At the AM05 level, V_Mn[0] (site 2 of 3) in Mn3WO6 (R3) (40 atoms per supercell) shows a total spin moment ms of the cell of 17 Bohr magnetons and a maximum spin magnetic moment on a single atom of 4.454 Bohr magnetons.
According to r²SCAN+rVV10, V_Sn[0] in Tl2MnSnTe4 (I-42m) (32 atoms per supercell) (remark: not the ground state) has a total spin moment ms of the cell of 16 Bohr magnetons and a maximum spin magnetic moment on a single atom of 4.452 Bohr magnetons.
At the r2SCAN level, N_i[0] in ScIn6GaN8 (C2/m) (32 atoms per supercell) shows a total spin moment ms of the cell of 1 Bohr magnetons and a maximum spin magnetic moment on a single atom of 0.220 Bohr magnetons.
According to r2SCAN, Sn_I (site 3 of 4) in BaPdI4O12 (P1) (25% Sn-doped) has a total spin moment ms of the cell of 1 Bohr magnetons and a maximum spin magnetic moment on a single atom of 0.420 Bohr magnetons.
At the TM level, Ag_Mg (site 2 of 2) in MgSe (magnesium selenide) (Pmmn) (1/24 substitution) shows a total spin moment ms of the cell of 1.004 Bohr magnetons and a maximum spin magnetic moment on a single atom of 0.196 Bohr magnetons.
According to HISS, N substituting for O (next to 6 Mg) in Mg6MnFeO8 (P4/mmm) (1 in 16) has a total spin moment ms of the cell of 1 Bohr magnetons and a maximum spin magnetic moment on a single atom of 4.373 Bohr magnetons.
According to optB88-vdW, a neutral Bi vacancy in Cs5CuBi2 (R-3m) (32-atom cell) (remark: doubtful) has a total spin moment ms of the cell of 0.097 Bohr magnetons and a maximum spin magnetic moment on a single atom of 0.009 Bohr magnetons.
At the OFR2 level, Sb_Hf in Rb2Ag2HfS4 (C222) (1/4 substitution) shows a total spin moment ms of the cell of 1 Bohr magnetons and a maximum spin magnetic moment on a single atom of 0.140 Bohr magnetons.
According to rSCAN, V_P[0] (site 1 of 4) in Al8P5Sb3 (Amm2) (32 atoms per supercell) has a total spin moment ms of the cell of 1 Bohr magnetons and a maximum spin magnetic moment on a single atom of 0.084 Bohr magnetons.
According to r2SCAN, V substituting for Ag in chalcopyrite AgInS2 (I-42d) (1 in 8) (remark: doubtful: the moment doesn't fit the electron count, so bands are partly filled on this k-mesh) has a total spin moment ms of the cell of 3.277 Bohr magnetons and a maximum spin magnetic moment on a single atom of 2.567 Bohr magnetons.
At the r2SCAN level, N_O (site 1 of 4) in MgZn3O4 (Pmc2_1) (12.5% N-doped) shows a total spin moment ms of the cell of 1 Bohr magnetons.
At the vdW-DF-cx level, N_O (next to 2 Nb) in K3Nb2BiO9 (P-3m1) (1/18 substitution) shows a total spin moment ms of the cell of 1 Bohr magnetons and a maximum spin magnetic moment on a single atom of 0.720 Bohr magnetons.
At the PBEsol level, As_Ga[0] (site 3 of 7) in Ga7AlAs8 (Cm) (48 atoms per supercell) shows a total spin moment ms of the cell of 0.097 Bohr magnetons and a maximum spin magnetic moment on a single atom of 0.011 Bohr magnetons.
At the r2SCAN level, V_Sc[0] (site 2 of 2) in YSc4InN6 (P-3m1) (36 atoms per supercell) (remark: doubtful: the moment doesn't fit the electron count, so bands are partly filled on this k-mesh) shows a total spin moment ms of the cell of 2.043 Bohr magnetons and a maximum spin magnetic moment on a single atom of 0.348 Bohr magnetons.
At the r²SCAN+D3(BJ) level, V_Ga[0] (site 2 of 2) in NaAgGa2S4 (I-4) (32 atoms per supercell) shows a total spin moment ms of the cell of 3 Bohr magnetons and a maximum spin magnetic moment on a single atom of 0.233 Bohr magnetons.
At the BEEF-vdW level, Li_i[0] in MnAt2 (C2/m) (36 atoms per supercell) (remark: doubtful) shows a total spin moment ms of the cell of 0.003 Bohr magnetons and a maximum spin magnetic moment on a single atom of 4.344 Bohr magnetons.
At the r²SCAN+rVV10 level, a neutral P-on-Cu antisite in Sr2CoCuP2 (P-6m2) (24-atom cell) (remark: doubtful) shows a total spin moment ms of the cell of 4.846 Bohr magnetons.
At the r2SCAN level, Au_Si (6-fold site) in benitoite-type BaSi4O9 (1/8 substitution) shows a total spin moment ms of the cell of 1 Bohr magnetons and a maximum spin magnetic moment on a single atom of 0.414 Bohr magnetons.
According to BEEF-vdW, Co_Zn in chalcopyrite zinc silicon phosphide (1/8 substitution) has a total spin moment ms of the cell of 3.001 Bohr magnetons and a maximum spin magnetic moment on a single atom of 1.974 Bohr magnetons.
At the r²SCAN+D3(BJ) level, V_Si[0] in Mg2GeSiO6 (P2_1/c) (40 atoms per supercell) shows a total spin moment ms of the cell of 4 Bohr magnetons and a maximum spin magnetic moment on a single atom of 0.562 Bohr magnetons.
According to WC, I_i[0] in RbZnI3 (C2/m) (30 atoms per supercell) has a total spin moment ms of the cell of 1 Bohr magnetons and a maximum spin magnetic moment on a single atom of 0.277 Bohr magnetons.
At the r2SCAN level, V_O[0] (5-fold site) in GdAlO3 (gadolinium aluminate) (Imma) (40 atoms per supercell) shows a total spin moment ms of the cell of 56 Bohr magnetons and a maximum spin magnetic moment on a single atom of 6.970 Bohr magnetons.
At the rMS-RPBEl level, W substituting for Am in RbAmCO5 (P63/mmc) (1 in 6) shows a total spin moment ms of the cell of 21 Bohr magnetons and a maximum spin magnetic moment on a single atom of 4.704 Bohr magnetons.
According to r2SCAN, V_F[0] in Tl2TiFCl4 (P4/mmm) (32 atoms per supercell) has a total spin moment ms of the cell of 5 Bohr magnetons and a maximum spin magnetic moment on a single atom of 1.026 Bohr magnetons.
According to r2SCAN, Cr_Cu in delafossite copper gallium oxide (25% Cr-doped) has a total spin moment ms of the cell of 4.984 Bohr magnetons.
According to MS0, As substituting for O (2-fold site) in InSeO3F (P21/m) (1 in 12) has a total spin moment ms of the cell of 1 Bohr magnetons and a maximum spin magnetic moment on a single atom of 0.394 Bohr magnetons.
According to mBEEF, Sn_P in Na3InP2O8 (C2/m) (1/8 substitution) has a total spin moment ms of the cell of 1 Bohr magnetons and a maximum spin magnetic moment on a single atom of 0.676 Bohr magnetons.
According to r2SCAN, Hf_Sc (site 3 of 3) in Sc2Se3 (scandium(III) selenide) (R-3) (1/16 substitution) (remark: doubtful: the moment doesn't fit the electron count, so bands are partly filled on this k-mesh) has a total spin moment ms of the cell of 0.557 Bohr magnetons and a maximum spin magnetic moment on a single atom of 0.084 Bohr magnetons.
According to r²SCAN-L, F_Cl in RbRuCl6 (R-3m) (1/24 substitution) has a total spin moment ms of the cell of 0.000 Bohr magnetons and a maximum spin magnetic moment on a single atom of 1.927 Bohr magnetons.
According to LDA, Ga_Te[0] (site 6 of 6) in a sheet of InGa2Te3 (36 atoms per supercell) (remark: doubtful) has a total spin moment ms of the cell of 0.288 Bohr magnetons and a maximum spin magnetic moment on a single atom of 0.022 Bohr magnetons.
According to PBEsol, Br substituting for Cl in K4MnCl6 (Im-3m) (1 in 18) has a total spin moment ms of the cell of 15 Bohr magnetons and a maximum spin magnetic moment on a single atom of 4.443 Bohr magnetons.
At the OFR2 level, a neutral V interstitial in Ta2NbVO10 (Amm2) (28-atom cell) shows a total spin moment ms of the cell of 5 Bohr magnetons and a maximum spin magnetic moment on a single atom of 1.842 Bohr magnetons.